DFT results

compound, space group, method, remark, formation energy [eV/atom]
monoclinic InGa₂P₂Bi, Cm, LDA, doubtful: it includes the strain energy of another functional's geometry, -0.16